We ran PBE on Ca2PI (R-3m) (-1.2% uniaxial strain along [11-20]) and found that its lowest optical phonon at the zone centre (negative if imaginary) is 60.83 cm⁻¹. When Cs<sub>4</sub>SeS<sub>4</sub> (P-43m, cubic) is calculated with HSE06@PBE, the calculated band gap is 1.98 eV. We ran PBE on MgCl<sub>2</sub> (P4<sub>2</sub>/mnm, tetragonal) (-2% isotropic strain within the (001) plane) and found that its hole mass (harmonic mean over directions) is 1.481 m_e, its energy relative to the unstrained cell is 3.446 meV/atom and its mean in-plane stress, positive in tension is -1.246 GPa. When NbP (Fm-3m, cubic) is calculated with LDA, the density of states within about 0.2 eV of the Fermi level is 0.706 states/eV per atom.